Crystal & Space group & System & Method & Remark & Result \\
\hline
DyAl$_{3}$C$_{3}$ & P6$_{3}$/mmc & neutral C-site vacancy (5-fold site), periodic cell with 42 atoms & r2SCAN & - & average DOS within approximately ±0.4 eV of the Fermi level 0.257 states/eV per atom; degree of spin polarisation around E$_{F}$ -63.45 %; net spin magnetic moment per cell 29.57 μB; highest spin moment of any atom 4.783 μB \\
TiMo$_{3}$S$_{6}$Te$_{2}$ & P1 & neutral Te self-interstitial, periodic cell with 24 atoms & LDA & doubtful: the cells may differ in a second way, such as a distortion that only some of them made, so their differences needn't come from the stated change & average DOS within approximately ±0.4 eV of the Fermi level 0.354 states/eV per atom \\